First-principles data

We ran DD-r2SCANH with spin-orbit coupling on LuScH2O2 [P-4m2] and found that its theoretical VBM–CBM gap is 4.81 eV.
When SnGeTeSe [R3m, No. 160] (temperature: 300) is calculated with Boltzmann equation in r2SCAN+rVV10, the isotropic average of the lattice thermal conductivity tensor at 300 K (Boltzmann transport, r2SCAN meta-GGA) is 2.01 W/(m K), the worst-direction phonon thermal conductivity kph at 300 K (Boltzmann transport, r2SCAN) is 1.28 W/(m K), the ratio of maximum to minimum directional lattice thermal conductivity at 300 K from the Boltzmann transport equation with the r2SCAN functional is 1.85, the average relative linewidth ⟨Γ/ω⟩ at 300 K from the r2SCAN phonon Boltzmann equation is 2.52 % and the Wigner coherence term as a fraction of the total lattice thermal conductivity at 300 K (r2SCAN, Boltzmann transport) is 6.53 %.
We ran r2SCAN meta-GGA on a (110)-oriented surface of Ga2BaO4 [Pna21, No. 33] and found that its surface formation energy is 0.85 J/m².
When Zn2Be4Ni7Si [P4/mmm, No. 123] is calculated with r2SCAN meta-GGA, the V/N is 9.8 Å^3/atom.
When norbergite-type Al3BO6 is calculated with r2SCAN meta-GGA, the theoretical min. direct gap is 6.66 eV.
When Ti5Zn3Mg2O15 [R-3, No. 148] is calculated with r2SCAN+U, the total magnetic moment per atom is 0.00 Bohr magnetons per atom.
When ZnNi3O2(SeO3)2 [R-3m] is calculated with r2SCAN+U, the theoretical VBM–CBM gap is 3.02 eV.
We ran r2SCAN meta-GGA on InMg23Sr6 [Fm-3m, No. 225] and found that its crystallographic density Dx is 2.35 g/cm^3, its decomposition energy (negative if stable) is 31 meV/atom, its atomisation energy per atom is 1.83 eV per atom and its density of states at the Fermi energy is 0.51 per eV per atom.
When α′-Ga2S3 [Cc, No. 9] (temperature: 300, bands: hse06, carriers: electrons, doping: 19) is calculated with strained cells' levels (r2SCAN, without spin-orbit coupling), the deformation potential constant E1 for electrons is 4.7 eV.
When K2Ge2O3 [I213, No. 199] is calculated with r2SCAN+rVV10, the total magnetic moment per atom is 0.00 Bohr magnetons per atom.
We ran r2SCAN meta-GGA on Ca2BaGe3O9 [P-1, No. 2] and found that its ΔHf is -2.53 eV per atom.
We ran HSE06 hybrid DFT on TiZnO3 [C2/m, No. 12] and found that its theoretical min. direct gap is 3.68 eV. Measurements on TiZnO3 (R-3) find a band gap of 3.1 eV.
When ZnMgSb4 [P21/c, No. 14] is calculated with HSE06 hybrid DFT, the theoretical VBM–CBM gap is 0.78 eV.
We ran r2SCAN+rVV10 on BaCdSiS4 [Ama2] and found that its theoretical min. direct gap is 3.41 eV.
When MoWSe2S2 [P-6m2, No. 187] is calculated with HSE06+D3, the V/N is 17.8 Å^3/atom.
We ran HSE06 hybrid DFT on Ba3ScBi3 [C2/m] and found that its theoretical VBM–CBM gap is 1.20 eV.